Computed values

According to ωB97M-V/C-PCM//B3LYP-D4, the aqueous oxidation of the Ge-Ge bond of GeH(GeH3)(OH)-GeH3 (a cluster model of germanium) by H2O2 with NH3 (3 further explicit waters, etchant at 1 mol/L, its parts already together, one-step oxidation) (remark: this method missed its lab check; ωB97M-V's barriers for Ge and SiGe are far above those from measured etch rates) has an overall free-energy barrier ΔG‡ (25 °C, largest climb from the reactants or any earlier minimum) of 108.5 kJ/mol and a base-10 logarithm of the per-bond Eyring rate in s⁻¹ at 25 °C and a pre-associated etchant concentration of 1 mol L⁻¹ of -6.2.

At the HSE06 (partly with r2SCAN force constants) + T-matrix level, the point defect Si_i in AlAs (in the q = +2 charge state) (remark: not checked against measurements; the defect's scattering is probably a little low; a charged defect's resonance can depend on the cell's size) shows a lowest resonant phonon-scattering frequency, sharp or broad, from the scattering phase shifts of 1.6 THz.

According to optB88-vdW//rev-vdW-DF2, the elementary step CH3CH(CH3)NH* → CH3CH(CH3)N* + H* on the Al/Cu-terminated η2-CuAl(001) surface, with cell axes ordered b < c < a (remark: not checked against measurements) has a reaction energy at infinite separation of the adsorbed species of 0.68 eV.

According to HSE06, the point defect Fe_i in GaAs (ground-state structure at each charge state q) has a Fermi level above E_V at which the stable charge state changes between +2 and +1, for a hydrostatic volume change of -1.5% of 0.147 eV, a Fermi level above E_V at which the stable charge state changes between +2 and +1, for a hydrostatic volume change of +1.5% of 0.255 eV, a (+2/+1) transition level above the valence band maximum under -2% biaxial (001) in-plane strain, for the lowest-energy orientation of 0.040 eV, a (+2/+1) transition level above the valence band maximum under +2% biaxial (001) in-plane strain, for the lowest-energy orientation of 0.138 eV, a (+2/+1) charge transition level above the VBM at -1% strain under uniaxial stress along [110], most favorable defect orientation of 0.121 eV and a (+2/+1) charge transition level above the VBM at +1% strain under uniaxial stress along [110], most favorable defect orientation of 0.186 eV.

At the r2SCAN level, the Ga_Zn-N_O associate in ZnO (charge 0, Cs symmetry, local vibrational mode: the 2nd highest of 4) (remark: its lab check passed, but had no case like this; may lie within the host's longitudinal optical band) shows an isotopic shift in harmonic frequency on replacing the defect's ¹⁴N with ¹⁵N of -15.7 cm^-1.

According to ωB97M-V/SMD//B3LYP-D4, the second transition state in the aqueous cleavage of the Ge-Ge bond of GeH2(OH)-GeH3 (a cluster model of germanium) by HF2⁻ with NH4⁺ (3 further explicit waters, etchant at 1 mol/L, its parts already together, direct path with no adduct; at this point: H transfer) has an IAO net charge q(Ge) of the central atom of 1.24 e and a charge of the departing Ge atom in the intrinsic atomic orbital basis of -0.18 e.

According to DD-PBE0 on HSE06 geometries, the W_In-V_Ga associate in ZnGaInO4 (P2/m) (Ga and Zn ordered in rows, charge -1, spin 1/2, on the In site with 6 O at a mean 2.19 Å, about C1 symmetry, nucleus: Zn with 4 O at 1.96 to 2.01 Å, 3.62 Å from the atom with the most spin) (remark: sensitive to the k-mesh; the isotropic part lacks core polarization) has a ⁶⁷Zn isotropic hyperfine interaction A_iso of 5.15 MHz and an axial hyperfine parameter b(⁶⁷Zn) (where A∥ = a + 2b) of 0.28 MHz.

At the r2SCAN+rVV10 level, the band of the bend of OH bonded to Si (the lower in wavenumber of 2 such; one mode per cell) at the reacting site after the step O-H* + SiMe3(NEt2) → O-SiMe2(NEt2)* + CH4 on hydroxylated α-cristobalite SiO2(101) (single silanols, 4.9 OH/nm²) (1.6 nm² per periodic cell) (remark: such values missed their lab check in r2SCAN+rVV10; the product may have lower forms) shows a harmonic frequency ω of 1038 cm^-1 and a harmonic frequency with H replaced by D of 792 cm^-1.

According to r2SCAN+rVV10, the band of the O-H stretch of OH bonded to two Hf (one mode per cell) at the reacting site after the step O-H* + RuCp2 → O-Ru(C5H5)* + CpH on hydroxylated (-111) surface of monoclinic HfO2 with 2.3 terminal OH/nm² and 2.3 bridging OH/nm² (1.3 nm² per periodic cell) (remark: such values missed their lab check in r2SCAN+rVV10; the product may have lower forms) has a harmonic frequency ω of 3754 cm^-1, an anharmonic wavenumber ν̃_anh (Morse approximation) of 3563 cm^-1 and a harmonic frequency with H replaced by D of 2732 cm^-1.

At the r2SCAN+rVV10 level, (Na, Ta) co-substituted perovskite BaTiO3 (1 Na on Ba sites and 1 Ta on Ti sites per 8 formula units) (one SQS realization, zero-stress geometry, s.g. Cm) (remark: not checked against measurements) shows an effective coordination number (ECoN) of Na of 10.7, a largest sodium shift from the ideal position of 0.27 Å, an average distance from Ti to its bonded neighbors of 1.948 Å, a shortest bond distance involving titanium of 1.837 Å, an effective coordination number (ECoN) of Ti of 5.1 and a largest titanium shift from the ideal position of 0.24 Å.

According to rev-vdW-DF2, the reaction CH3CH2OH* → CH3CH2O* + H* on Rh(111) precovered with 2.5 Me-amd per nm² (1.57 nm² cell, Me-amd: N,N'-dimethylacetamidinate) (remark: this method missed its lab check on clean surfaces' barriers) has a barrier height from the adsorbed reactant to the transition state of 0.73 eV and an E_a,rev (from separately adsorbed products) of 0.83 eV.

According to r2SCAN, an O atom (bonded to 3 Ga; 2.79 Å from the defect) at an O vacancy (charge +2; the missing O was bonded to 2 Ga and 1 Zn; nearest metals Ga at 2.1 Å, Ga at 2.4 Å, Ga at 2.8 Å, Ga at 3.0 Å and Zn at 3.2 Å) in a-InGaZnO (In:Ga:Zn = 1:4:1) (remark: not checked against measurements; a learned potential made the glass; without the cell's charged background, about 0.2 eV higher per unit of positive charge; with the core hole its sign may differ) has an initial-state chemical shift of the O 1s binding energy from its mean in the defect-free film of 0.80 eV and a change in the atom's initial-state O 1s binding energy on introducing the defect of 0.50 eV.

According to r2SCAN+rVV10//rev-vdW-DF2, the reaction Ta(CH3)2(NH)Cl* → Ta(CH3)2Cl* + NH* on N-terminated ε-TaN(10-11) (remark: the same calculation in rev-vdW-DF2 missed its lab check) has a barrier height from the adsorbed reactant to the transition state of 0.81 eV.

At the r2SCAN + one-dimensional multiphonon theory with HSE06 coupling level, the point defect O_i in ordered Hf0.5Zr0.5O2 (Pc) (M_tot = 1 μ_B at q = -1, M_tot = 0 μ_B at q = -2) (remark: one charge is never the lowest (negative U); the host also self-traps holes; from an extrapolated curve; near or past the s-wave limit, so it only shows fast capture; depends on where the coupling is taken; such values missed their lab check badly, and real capture can be far faster) shows a hole trapping cross-section at room temperature, direct multiphonon mechanism, trap charge -2 before capture of 1.1e-13 cm².

At the HSE06-D3//r2SCAN+rVV10 level, octafluorocyclobutane adsorbed on hydroxylated rutile SnO2(110), with 4.7 terminal OH and 4.7 bridging OH per nm² (coverage 0.78 per nm², intact) (remark: not checked against measurements; depends on the slab's thickness) shows an adsorption energy (negative if bound) of -0.33 eV.

According to LC-ωPBE-D3(BJ)/SMD//B3LYP-D4, the aqueous reaction Si(NH2)(OH)2-NH2 + HF + H3PO4 (Si–N cleavage, silicon nitride cluster model) (1 M pre-complexed etchant, +3 explicit H2O, associative route) (remark: this method missed its lab check; ωB97M-V's Si-N barriers are far below those from measured etch rates) has an overall free-energy barrier ΔG‡ (25 °C, largest climb from the reactants or any earlier minimum) of 71.8 kJ/mol and a base-10 logarithm of the per-bond Eyring rate in s⁻¹ at 25 °C and a pre-associated etchant concentration of 1 mol L⁻¹ of 0.2.

According to rev-vdW-DF2, the reaction W((CH3)3CN)2(N(CH3)2)2* → W((CH3)3CN)2(CH3NCH2)(N(CH3)2)* + H* on Si-terminated tetragonal WSi2(112) (remark: this method puts whole depositions too far uphill) has a reaction energy at infinite separation of the adsorbed species of -0.06 eV.

At the optB86b-vdW on r2SCAN geometries level, La on Al's site in CuAl2 (I4/mcm) (rich limits set by the pure elements or spontaneous vacancies, ignoring other compounds) (remark: not checked against measurements) shows a dissolution energy of La from bulk La (Cu-rich) of -0.33 eV and a dissolution energy of La from bulk La (Al-rich) of -0.09 eV.

At the r2SCAN+rVV10 level, tetragonal (P4mm) KNbO3(001) sandwiched between short-circuited V(001) electrodes (16 cation planes thick, ending in NbO2 below and KO above, bcc V strained to fit the film, abrupt single-domain model, polarized away from the top interface, reached by spontaneous reversal from the opposite polarity) (remark: not checked against measurements; the electrode is strained by up to 5.8%) shows an out-of-plane strain ε_zz in the middle of the film (vs. bulk at the same in-plane lattice constants) of 0.3 %.

At the r2SCAN+rVV10 level, the point defect Y_Bi in rhombohedral Bi2Te3 (R-3m) shows a nearest-neighbour Y–Te distance, charge state 0 of 3.10 Å and an off-center displacement of Y (charge state 0) of 0.16 Å.

According to harmonic transition-state theory on r2SCAN+rVV10//rev-vdW-DF2, the reaction Ru(CH2CHCHCH2)(PhEt)* → Ru(PhEt)* + CH2CHCHCH2* on Ru(0001) precovered with 7.5 NH per nm² (1.59 nm² cell, PhEt: ethylbenzene) (remark: the same calculation in rev-vdW-DF2 missed its lab check on clean surfaces' barriers; the layer has a lower arrangement that the search missed; the barrier may be far too high, as the path may not begin at the reactant's lowest pose; a lower path may have been missed; only an estimate, as no saddle converged; may be too fast, as any rise to the separated fragments isn't counted) has a log10 of the unblocked reaction probability per gas-surface encounter at 300 °C (no blocking by the layer) of -2.2.

At the r2SCAN+rVV10 level, an unsupported 6-cation-layer ZrO2 (101) slab cleaved from the tetragonal P42/nmc phase (indexed on a 3.6 × 3.6 × 5.2 Å cell, with 2 H2O taken up on each face, doped with 2 Al for Zr and 1 O vacancy per 45 Å² cell, dopants in the second cation layer) (remark: not checked against measurements; includes a lasting rearrangement of the host; sensitive to the arrangement of H) shows a vacuum-level step change ΔΔE_vac (doped minus undoped, dopant side minus opposite side) of -0.97 eV.

According to PBEsol on r2SCAN+rVV10 geometries, a zero-bias MIM junction of FE HfO2(111) (Pca2_1) with Ru(0001) on both sides (6 cation planes thick, hcp Ru strained to fit the film, abrupt single-domain model, polarization counted from cubic fluorite, with 1/2 O added and 1/2 H added for each outermost cation at its top interface, at the top electrode) (remark: the same calculation in r2SCAN+rVV10 missed its lab check; includes any change in the interface's bonding) has a ΔΦ_B for electrons (P away from electrode − P toward electrode) of 0.16 eV.

At the r2SCAN+rVV10 level, a slab model of the monoclinic Hf0.5Zr0.5O2 (001) surface (P21/c, free-standing, 6 cation layers) (Hf/Zr planar ordering, 2×1 surface supercell, bare, 2 Gd_Hf and 1 V_O per 53 Å² cell, dopants in the central layers) (remark: not checked against measurements) shows a mean effective coordination number (ECoN) of Gd of 6.5, a mean distance from Gd to its bonded neighbours of 2.323 Å, an average Bader charge of Gd of 2.13 e, a smallest gadolinium–gadolinium spacing of 4.87 Å, a min. V_O–Gd spacing of 2.17 Å and an average change in bond vectors far from the dopants of 0.14 Å.